crystal	space group	case	theory	result
Sc<sub>2</sub>Hf<sub>2</sub>Zr	R-3m	neutral Zr-on-Sc antisite defect (Zr<sub>Sc</sub>), relative to the pure elements, supercell of 35 atoms	GGA-PBEsol	energy of formation -0.1 eV
ordered Mg<sub>0.75</sub>Cd<sub>0.25</sub>S	P-43m	-	SCAN	mixing enthalpy with respect to F-43m CdS and F-43m MgS -0.469 meV atom⁻¹